Calculated properties

Zr2TiTe6 (C2/m), 2D form, 1 ML by rMS-RPBEl → mean density of states in a window of roughly ±0.2 eV centred on EF 0.320 states/eV per atom
HfZrN2O (I4mm) by GGA-PBEsol → cell volume per atom 17.3 Å3/atom
SrZrSe3 (Pnma), (010) surface, 7.9 Å film by N12 → ionization potential 5.07 eV
barium disulfide (C2/c) by LDA → E_f -1.60 eV atom⁻¹
FeRh2In (Fm-3m), (110)-oriented surface, 4.4 Å thick film by PBEsol+DMFT → highest long-lived on-site d-electron moment in the paramagnetic (PM) phase 2.945 Bohr magnetons, largest instantaneous d-shell moment m_inst 3.080 Bohr magnetons
Hf5Ru4Co (P4/mmm), (110)-oriented surface, 9.1 Å thick film by r2SCAN+rVV10 → surface formation energy 2.65 J/m²
ZnSnSbBi (R3m), (11-20)-oriented surface, 9.1 Å thick film by HSE → theoretical band-gap energy 0.25 eV
Y4CBi2 (Fmmm) by r²SCAN → cell volume per atom 26.7 Å3/atom
MgCu5 (R32), neutral Cu-site vacancy (next to 10 Cu and 2 Mg), 24-atom supercell, Mg-rich conditions by PET-OMat-S (machine-learned potential) → formation enthalpy 1.00 eV
Ta4NbW (P4/mmm) by GGA-PBEsol (remark: without LO-TO splitting) → highest optical phonon frequency at Γ 201 cm^-1
NaVF4 (P21/c), (001)-oriented surface, 11.0 Å thick film by HSE → net spin moment 0.33 μ_B/atom
Cu4Al (P21/m), (001)-oriented surface, 12.7 Å thick film by GGA-PBEsol → mean density of states in a window of roughly ±0.2 eV centred on EF 0.380 states/eV per atom
TaRu5Al4 (P4/mmm), Cu-for-Ru substitution (next to 4 Al, 6 Ru and 4 Ta), 1 out of 20 by HSE → energy of substitution 1.41 eV
Cr2AlC (R-3m) by GGA-PBEsol → cell volume per atom 11.0 Å3/atom
SrCa5O6 (C2/m), Na substituting for Ca (site 1 of 3), 1 in 15 by HSE → theoretical largest energy gap near the Fermi level 5.034 eV, theoretical highest occupied to lowest unoccupied eigenvalue gap 0.000 eV, largest single-site spin moment (m_max) 0.331 Bohr magnetons
M-type gadolinium orthotantalate (C2/c), Sc-for-Gd substitution, 1 out of 4 by r²SCAN → total magnetic moment per cell 21 Bohr magnetons, largest single-site spin moment (m_max) 6.751 Bohr magnetons
MgIrGe (P-62m) by OFR2 (remark: doubtful: it includes the strain energy of another functional's geometry) → E_f -0.43 eV atom⁻¹
PdAuSn (I4mm), (110)-oriented surface, 7.5 Å thick film by LDA (remark: doubtful) → E_vac − EF 4.84 eV
MgHf4Zn5 (P4/mmm), (110) surface, 9.1 Å film by HSE (remark: doubtful: it includes the strain energy of another functional's geometry) → surface formation energy 1.60 J/m²
YPd9In2 (P4/mmm), Ag-for-Pd substitution (site 4 of 4), 1 out of 18 by r²SCAN → energy of substitution 0.23 eV
CuBSSe (I212121), As-for-S substitution, 1 out of 8 by r2SCAN+rVV10 → total magnetic moment per cell 1 Bohr magnetons, largest single-site spin moment (m_max) 0.144 Bohr magnetons
Y3ScO6 (R-3), Sr substituting for Sc (site 2 of 2), 1 in 4 by r²SCAN → total magnetic moment per cell 1 Bohr magnetons, largest single-site spin moment (m_max) 0.051 Bohr magnetons
CoPt2 (I4/mmm), (100)-oriented surface, 5.4 Å thick film by r²SCAN → mean density of states in a window of roughly ±0.2 eV centred on EF 0.685 states/eV per atom, spin polarisation near the Fermi level -19.72 %, largest single-site spin moment (m_max) 2.305 Bohr magnetons
MgLa2 (I4/mmm) by HSE → mean density of states in a window of roughly ±0.4 eV centred on EF 0.990 states/eV per atom
Cd3HgS2Se2 (R3m), (11-20)-oriented surface, 4.2 Å thick film by r²SCAN → theoretical band-gap energy 2.07 eV
Ge6As4SbP (Cm) by PET-OMat-S+D3(BJ) (machine-learned potential) → E_f 0.02 eV atom⁻¹
Mn6Ge2P (P-62m) by MACE-MPA-0 (machine-learned potential) → bulk modulus B 124 GPa
Hf2TaS4Se2 (P-3m1), As substituting for S (site 2 of 2), 1 in 16 by optPBE-vdW → mean density of states in a window of roughly ±0.4 eV centred on EF 0.282 states/eV per atom
Pd6Ga6Al2Cd (R-3) by optPBE-vdW → cell volume per atom 17.3 Å3/atom
Ti3Nb2C2N3 (I4/mmm), B substituting for N (next to 2 Nb and 4 Ti), 1 in 15 by HISS → mean density of states in a window of roughly ±0.4 eV centred on EF 0.289 states/eV per atom
V8Sn (I4/mmm) by HISS → mean density of states in a window of roughly ±0.2 eV centred on EF 0.676 states/eV per atom
GaGeSe (R-3m), 2D form, 1 ML by r2SCAN+D3(BJ) → E_vac − E_CBM 4.09 eV